Simulation summary

Formula & Space group & System & Method & Work function [eV] \\
\hline
(0001) TbMn₆Sn₆ surface & P6/mmm & outermost layer half a plane of Sn, subsurface Sn & DFT-r2SCAN & 4.66 \\
(0001) MoAl₅ surface & P321 & outermost layer MoAl₂, subsurface 3 Al and Al & DFT-r2SCAN & 4.23 \\
(001) CaLaMgZn surface & P4mm & outermost layer Ca, subsurface Zn & DFT-r2SCAN & 3.03 \\
Sc3AlO & Pm-3m & (110) surface, ending in half a plane of Sc over ScAlO & DFT-r2SCAN & 2.82 \\
(001) Pd₄Si surface & Cmmm & outermost layer Pd₂Si, subsurface 2 Pd & DFT-r2SCAN & 5.12 \\
(10-11) Ca₃Au₄ surface & R-3 & outermost layer half a plane of Au, subsurface Ca, Au and Au & DFT-r2SCAN & 3.17 \\
SrAu2Sn2 & P4/nmm & (001) surface, ending in Sr over Sn & DFT-r2SCAN & 2.45 \\
(101) ZrNb₂C₃ surface & Immm & outermost layer NbC, subsurface NbC & DFT-r2SCAN & 3.73 \\
(01-12) BaIr₂Cu surface & R3m & outermost layer Ir, subsurface BaIr & DFT-r2SCAN & 4.07 \\
(001) Ti₄Ta₂C₅ surface & C2/m & outermost layer half a plane of C, subsurface Ti₂Ta & DFT-r2SCAN & 5.06 \\
(10-11) HfZrN₂ surface & R-3m & outermost layer half a plane of N, subsurface Zr & DFT-r2SCAN & 3.41 \\
(210) Ti₄O₃N surface & Pm-3m & outermost layer Ti₂O₂, subsurface Ti₂ON & DFT-r2SCAN & 3.15 \\
(10-11) LaNi₂Rh₃ surface & P6/mmm & outermost layer LaRh₂, subsurface Ni & DFT-r2SCAN & 3.75 \\
(100) Lu₂Ta₂O₇ surface & Fd-3m & outermost layer O, subsurface Lu₂Ta₂ & DFT-r2SCAN & 3.97 \\
(100) Sc₃PtSi₃ surface & Pnma & outermost layer Sc, subsurface PtSi & DFT-r2SCAN & 3.67 \\
(10-14) CuCrSe₂ surface & R3m & outermost layer half a plane of Cu, subsurface CrSe & DFT-r2SCAN & 5.10 \\
(100) Ti₂CrRh surface & P4/mmm & outermost layer 2 Ti, subsurface CrRh & DFT-r2SCAN & 3.68 \\
(001) La₄RuAu₃ surface & Pm & outermost layer La, subsurface Au & DFT-r2SCAN & 2.22 \\
(011) Ca₂Ir₂In surface & Immm & outermost layer CaIr, subsurface CaIr & DFT-r2SCAN & 3.05 \\
LaNi3In6 & Pmmn & (001) surface, ending in La over 2 In & DFT-r2SCAN & 2.75 \\
(100) Sr₂NiScPO₃ surface & P4/nmm & outermost layer Sr₂NiScPO₃, subsurface Sr₂NiScPO₃ & DFT-r2SCAN & 2.76 \\
(10-11) CaCu5-type YCu₅ surface & P6/mmm & outermost layer half a plane of Cu, subsurface Cu and Cu & DFT-r2SCAN & 4.24 \\
(111) GaTi₄S₈ surface & F-43m & outermost layer Ti, subsurface 3 S & DFT-r2SCAN & 3.09 \\
(10-10) HfTe surface & P-6m2 & outermost layer Te, subsurface Hf & DFT-r2SCAN & 4.37 \\